Calculated properties

| Compound | Space group | Case | Method | Remark | Result |
|---|---|---|---|---|---|
| Sr2LaO3 | P-3m1 | - | r2SCAN+rVV10 | - | width of the clear window above the lowest plasmon 0.41 eV; width of the hyperbolic range of photon energy 0.83 eV; chroma C* 47; lightness L* 47; redness a* 39; yellowness b* 27 |
| V2P2O7 | C2/c, monoclinic | - | DFT-r2SCAN | - | largest atomic moment 2.24 μB; magnetisation 0.00 T; lead of parallel spins over the best other order -37 meV per magnetic atom |
| Zn4MnO5 | I-4, tetragonal | - | r2SCAN+U | - | density 5.44 g/cm³; energy above competing phases 19 meV/atom |
| CoNi8 (411) surface | I4/mmm, tetragonal | - | DFT-r2SCAN | - | work function 4.7 eV |
| Rb2Te2 | Pbam, orthorhombic | - | r2SCAN+rVV10 with independent particles and HSE06's gap | - | spread of the onset of absorption between polarisations 1.36 eV; electronic permittivity by independent particles 5.22; limiting solar efficiency of a film 500 nm thick 19.2 %; absorption coefficient at 589 nm 10.17 per μm |
| silver nitrate (10-14) surface | R3c, rhombohedral | - | r2SCAN+rVV10 | may be polar | surface energy 0.4 J/m² |
| AlNbO3 | Pca2_1, orthorhombic | - | DFT-r2SCAN | - | shear modulus 77.6 GPa; Young's modulus 201 GPa |
| Sr3Bi2S5F2 | Imm2, orthorhombic | - | DFT-HSE06 | - | calculated band gap 1.2 eV |
| SnGe2O6 | P-31m, trigonal | temperature: 300 | DFT-r2SCAN | - | lattice thermal conductivity along c at 300 K by the Boltzmann equation in r2SCAN 30.96 W/(m K); rise in the lattice thermal conductivity in r2SCAN at 300 K with one isotope of each element 4.0 % |
| CsTaN2 | I-42d, tetragonal | - | DFT-r2SCAN | - | formation energy -1.1 eV per atom |
| PoTe | Fm-3m | - | r2SCAN+rVV10 | - | calculated band gap 0.0 eV |
| Ba3Ga3N5 | P-1, triclinic | - | DFT-r2SCAN | - | least direct gap in r2SCAN, from whose bands the model starts 1.81 eV |
| NiTe | R3m | - | DFT-r2SCAN | - | calculated band gap 0.0 eV |
| Ir3Si4 | Pnma, orthorhombic | - | DFT-r2SCAN | - | magnetic moment 0.0 μB per atom |
| Y7ZrW4N16 | Pm | - | r2SCAN, at 300 K with vibrations | - | volume at 300 K with vibrations by r2SCAN 15.23 Å³ per atom |
| popovite (Cu5O2(AsO4)2) | - | - | r2SCAN+U | - | largest atomic moment 0.70 μB; magnetisation 0.00 T; lead of parallel spins over the best other order -12 meV per magnetic atom |
| MnHg2Ga4Sn2 | P2/m | - | DFT-r2SCAN | - | formation energy 0.1 eV per atom |
| PtAuInBi | P21/m | - | DFT-r2SCAN | - | shear modulus 27 GPa; Young's modulus 73 GPa |
| PaNbO5 | C2/m, monoclinic | element: O | harmonic phonons in HSE06 (as a correction to r2SCAN's) | - | root-mean-square displacement of O along one axis at 0 K by HSE06 0.0646 Å |
| barium aluminosilicate | P2_1/c, monoclinic | - | at 0 K, the Pockels tensor | - | largest clamped Pockels coefficient r 0.00 pm/V; largest clamped n³r over the permittivity along the field 0.00 pm/V; clamped n³r in the best direction 0.0 pm/V |
| ordered GaSb0.5As0.5 | Pmn2_1, orthorhombic | start: r²SCAN, carriers: holes | G0W0@r2SCAN, with spin-orbit coupling where it matters, at 300 K | - | density-of-states mass of the holes by G0W0 0.24 mₑ |
| MgBeTe2 | I-42d, tetragonal | temperature: 300 | Boltzmann equation in PET-MAD, on a structure that the potential relaxed and DFT didn't | - | mean lattice thermal conductivity at 300 K by the Boltzmann equation in a learned potential 17.26 W/(m K); lattice thermal conductivity in its best direction at 300 K by the Boltzmann equation in a learned potential 18.04 W/(m K); lattice thermal conductivity in its worst direction at 300 K by the Boltzmann equation in a learned potential 15.71 W/(m K); ratio of the best direction's lattice thermal conductivity to the worst's at 300 K by the Boltzmann equation in a learned potential 1.15; mean lattice thermal conductivity with one isotope of each element at 300 K by the Boltzmann equation in a learned potential 19.96 W/(m K); mean width of the phonons, as a share of their frequency, at 300 K by the Boltzmann equation in a learned potential 0.49 % |
| CsAg3Hg2SnAs4Se12 | P1, triclinic | - | DFT-HSE06 | - | calculated band gap 1.4 eV |
| zirconium diiodide | P6_3/mmc, hexagonal | temperature: 600, bands: hse06, carriers: holes, doping: 19 | phonons at Γ and the response to a field (r2SCAN+rVV10) | - | static permittivity, as AMSET was given it 11.5; polar phonon's effective energy 28 meV |
| Cd2GeSiP4 | I-4, tetragonal | carriers: holes | a model fitted to full electron-phonon transport (PBEsol, on bands fitted to HSE06's, with spin-orbit coupling) | - | best power factor with holes, as a mean over directions, by a model fitted to full matrix elements 13 μW/(cm K²) |
| Co2P | Fm-3m | spin-orbit: if heavy | phonons alone in r2SCAN, at 300 K | - | phonon-limited resistivity at 300 K 4.59 μΩ cm; mean free path of electrons at 300 K in r2SCAN, with any correction for spin-orbit coupling 18.2 nm |
| PbNd3MgSb3O14 | R-3m, rhombohedral | - | DFT-HSE06 | 4f levels left out | calculated least direct gap 4.05 eV |
| In2AlAs3 | I-4m2, tetragonal | - | r2SCAN, on the structure from HSEsol | - | electronic permittivity in r2SCAN 10.35 |
| HfNbONS2 | P2_1, monoclinic | - | r2SCAN+rVV10 | - | cohesive energy 6.50 eV/atom |
| InGeTe | R-3m, rhombohedral | - | r2SCAN+rVV10 | - | density 5.61 g/cm³; energy above competing phases 38 meV/atom; cohesive energy 3.32 eV/atom; states at Fermi level 0.01 per eV per atom |
| dizirconium carbide (110) surface | P4_2/mnm, tetragonal | - | DFT-r2SCAN | - | surface energy 2.1 J/m² |
| Ba3PbTe4 | Cmcm, orthorhombic | - | DFT-HSE06 | - | calculated band gap 2.3 eV |